{"formula": "amorphous InGaZnO4 (cooled at 3 K/ps)", "case": "Ga atom (neighbours O at 1.80, 1.81 and 1.86 Å; H at 1.67 Å; nearest metal Zn at 3.05 Å; 1.67 Å from the defect) at an O vacancy holding two H (charge +2; as one H on metal and a hydroxyl; the missing O was bonded to 2 In, 1 Ga and 1 Zn; nearest metals Ga at 1.9 Å, Zn at 2.1 Å, In at 2.3 Å, In at 2.5 Å and Zn at 3.3 Å)", "xc": "r2SCAN ΔSCF", "remark": "not checked against measurements; a learned potential made the glass; without the cell's charged background, about 0.2 eV higher per unit of positive charge", "gallium 2p core-level binding energy minus its mean value in the film without defects [eV]": 0.45}